Calculated properties

## TaSeS2 (space group Pnma)
DFT-r2SCAN results
reflectivity (450 nm): 34 %
reflectivity (550 nm): 34 %
reflectivity (633 nm): 37 %
reflectivity (650 nm): 37 %

## orthorhombic Rb2Al2O7H6 (space group Aea2)
DFT-r2SCAN results
effective mass of holes in the c direction: 6.0 m0
hole effective mass along the b axis: 9.2 m0
hole effective mass along the a axis: 20 m0

## monoclinic TiCrAgS4 (space group Cm)
r²SCAN + SOC results
magnetocrystalline anisotropy constant: 0.026 MJ/m³
MAE: 0.021 meV per magnetic atom

## monoclinic CaRbPO4 (space group P2_1/m)
r²SCAN shifted to the HSE06 gap results
zero-frequency electronic refractive index: 1.58
clamped-ion dielectric permittivity ε(∞): 2.51
real part of the complex refractive index at 589 nm: 1.60
birefringence in the long-wavelength limit: 0.023
birefringence at 589 nm: 0.024
V-number: 72

## tetragonal NbHf4C4 (space group I4/m)
DFT-r2SCAN results
interband ε2 at 3 eV: 10
interband ε2 at 5 eV: 8.6

## tetragonal Pd4MnLa2As3 (space group P-4m2)
DFT-r2SCAN results
bulk modulus B: 109 GPa

## rhombohedral BaHgSe2O6 (space group R-3)
DFT-r2SCAN results
calculated direct band gap with SOC: 3.08 eV

## Ag2BiSbSe4 (space group Imma)
r²SCAN shifted to the HSE06 gap results
zero-frequency electronic refractive index: 4.41
clamped-ion dielectric permittivity ε(∞): 19.5
real part of the complex refractive index at 589 nm: 6.03
birefringence in the long-wavelength limit: 0.080
birefringence at 589 nm: 0.246
lowest photon energy with direct absorption coefficient α_dir ≥ 1 μm⁻¹: 1.50 eV

## monoclinic Be2CuBaF8 (space group C2/m)
r²SCAN+U results
shortest Be–F bond length: 1.54 angstrom
shortest Cu–F bond length: 1.86 angstrom
shortest Ba–F bond length: 2.65 angstrom

## tetragonal Sn4GaAu3Sr2 (space group P-4m2)
DFT-r2SCAN results
shortest Au–Sn bond length: 2.67 angstrom
shortest Ga–Sn bond length: 2.78 angstrom
shortest Sr–Sn bond length: 3.54 angstrom

## rhombohedral MnTe6O13 (space group R-3)
r²SCAN+U results
modulus of the Mn atomic spin moment with SO coupling: 4.22 μ_B

## orthorhombic AlFe4La (space group Cmmm)
DFT-r2SCAN results
calculated E_gap: 0.00 eV

## Zn3GaRhO6 (space group R3m)
DFT-r2SCAN results
dE_g/dP: 16.8 meV/GPa
calculated ∂Eg/∂(ln V): -3.09 eV
calculated dE_g^dir/d ln V: -2.95 eV
modulus of hydrostatic compression: 184 GPa

## rhombohedral Zn3Mg2Ge (space group R-3m)
DFT-r2SCAN results
ħω_p (intraband, unscreened): 7.36 eV
smallest eigenvalue of the unscreened plasma frequency tensor: 6.53 eV
lowest plasmon frequency: 13.09 eV
plasmonic figure of merit −ε′/ε″ at 633 nm: 0.87
solar absorptance at zero transmittance: 23 %
visible transmittance T_vis at a film thickness of 10 nm: 15 %

## tetragonal CrFeN2 (space group I-42d)
DFT-r2SCAN results
interband ε2 at 0.5 eV: 41
interband ε2 at 0.75 eV: 28
interband ε2 at 1 eV: 15
interband ε2 at 1.25 eV: 11
interband ε2 at 1.5 eV: 10
interband ε2 at 2 eV: 12

## Cs2NaAlCl6 (space group Fm-3m)
DFT-HSE06 results
calculated lowest direct bandgap: 5.58 eV
calculated Eg (with SOC): 5.56 eV